r2SCAN meta-GGA predicts that Ni4Si (I4/m) has a shear modulus of 70.7 GPa, a Young's modulus of 193 GPa, a Poisson ratio of 0.36, a density of 8.37 g/cm³, a hydrostatic bulk modulus of 238 GPa and a universal anisotropy index of 2.6.

r2SCAN meta-GGA predicts that CaScAgIn (F-43m, No. 216) has a shear modulus of 21.7 GPa, a Young's modulus of 58.0 GPa, a Poisson ratio of 0.33, a density of 5.40 g/cm³, a hydrostatic bulk modulus of 58.1 GPa and a universal anisotropy index of 3.3.

r2SCAN+rVV10 gives C7H7LiO4 (P2_1/c, No. 14) a shear modulus of 4.5 GPa, a Young's modulus of 12.4 GPa, a Poisson ratio of 0.37, a density of 1.50 g/cm³, a hydrostatic bulk modulus of 15.0 GPa and a universal anisotropy index of 5.8.

r2SCAN meta-GGA predicts that YRuRhGe2 (I-4m2) has a shear modulus of 76.3 GPa, a Young's modulus of 195 GPa, a Poisson ratio of 0.28, a density of 8.31 g/cm³, a hydrostatic bulk modulus of 147 GPa and a universal anisotropy index of 0.14.